1. Ni₇B₃ (P6₃mc, no. 186): GGA-PBEsol density of states within about 0.4 eV of the Fermi energy 0.596 states/eV per atom
2. GaMg₂SbN₄ (Pmn2₁, no. 31), Co_{Ga}, 1 in 4: PBEsol+SOC cell spin magnetic moment 3.993 μB, largest atomic spin magnetic moment 2.595 μB, maximum on-site orbital magnetic moment (absolute value) 0.109 μB
3. Cr₃Nb₃C (Fd-3m, no. 227), Ti_{Nb}, 1 in 12: GGA-PBEsol (remark: doubtful: the average over energy may be far from the value at the Fermi level itself, and can even change the other way) density of states within about 0.4 eV of the Fermi energy 0.782 states/eV per atom
4. Fe₅Si₃ (P6₃/mcm, no. 193), Fe-site vanadium (8-fold site), 1 in 20: GGA-PBEsol density of states within about 0.4 eV of the Fermi energy 0.920 states/eV per atom, spin polarization near EF -23.45 %, cell spin magnetic moment 26.61 μB, largest atomic spin magnetic moment 1.733 μB
5. C40 TiSi2 (P6222), (0001) surface, 10.9 Å film: HSE06 hybrid DFT (remark: doubtful: it includes the strain energy of another functional's geometry) surface energy 2.0 J m⁻²
6. Ag₂Pt, film with its surfaces parallel to the (10-11) planes, about 11 Å thick ({511} on the underlying cubic axes), with Cu for the outermost Ag: DFT-LDA density of states within about 0.2 eV of the Fermi energy 0.414 states/eV per atom
7. (11-20)-oriented Ni₂YMgSi₂ surface (P-3m1, no. 164), 6.0 Å film: BLYP (remark: doubtful: it includes the strain energy of another functional's geometry) surface energy 1.2 J m⁻²
8. Al₂Ag₂SSe₃ (C2, no. 5): r2SCAN meta-GGA ΔEf -0.8 eV per atom
9. (001)-oriented BiIn₄ surface (C2/m, no. 12), 5.5 Å film: GGA-PBEsol (remark: doubtful) density of states within about 0.2 eV of the Fermi energy 0.418 states/eV per atom
10. (010)-oriented Cu₂Pt₃Fe surface (Cmmm, no. 65), 17.5 Å film: r2SCAN meta-GGA WF 5.0 eV
11. (110)-oriented Bi₂MgBa₂ surface (Cmc2₁, no. 36), 19.2 Å film: r2SCAN meta-GGA computed band-gap energy 0.8 eV
12. (010)-oriented InCdAgS₃ surface (Cm, no. 8), 4.1 Å film: HSE06 hybrid DFT computed band-gap energy 2.6 eV
13. In₄Pd₂Sc₃ (P-6, no. 174), Sc_{In}⁰ (9-fold site), 27-atom cell: r2SCAN meta-GGA average outward breathing displacement of the defect's nearest neighbours 0.020 Å, max. displacement of host atoms 0.273 Å
14. TaTi₂Ge₂ (P4/mbm, no. 127): r2SCAN meta-GGA bulk elastic modulus 163 GPa
15. (10-10)-oriented OsZrAs surface (P-62m, no. 189), 22.7 Å film: HSE06 hybrid DFT WF 3.8 eV
16. ReSTe (P-1, no. 2), isolated sheet, 2 layers: revTPSS E_vac − E_CBM 4.0 eV
17. WHfSi (Pnma, no. 62), Cr_{W}, 1 in 8: HSE06 hybrid DFT density of states within about 0.4 eV of the Fermi energy 0.307 states/eV per atom
18. MoWNb₂Si₈ (Cmm2, no. 35), V_{Nb}⁰ (site 1 of 2), 36-atom cell: r2SCAN meta-GGA density of states within about 0.4 eV of the Fermi energy 0.293 states/eV per atom
19. (10-10)-oriented AlZn₂PdY₄ surface (R-3m, no. 166), 7.2 Å film: HSE06 hybrid DFT (remark: doubtful: it includes the strain energy of another functional's geometry) surface energy 1.3 J m⁻²
20. MgZn2Te3 (Cc), (010) surface, 19.8 Å film: HSE12s ionisation energy 5.9 eV
21. Mg2Ni3In (P63/mmc), (10-10) surface, 8.8 Å film: HSE06 hybrid DFT density of states within about 0.2 eV of the Fermi energy 0.384 states/eV per atom
22. Sr2Pt3Sn (R-3m), neutral Sr vacancy, 24-atom cell: r2SCAN meta-GGA density of states within about 0.4 eV of the Fermi energy 0.414 states/eV per atom
23. Ta₂SrBa₃O₉ (P-3m1, no. 164), Se_{Ta}, 1 in 4: evGW0@r²SCAN computed widest gap in the density of states around EF 2.365 eV, computed energy separation between the highest filled and lowest empty states 1.643 eV
24. (100)-oriented CoMoP surface (Pnma, no. 62), 11.5 Å film: HISS density of states within about 0.2 eV of the Fermi energy 0.401 states/eV per atom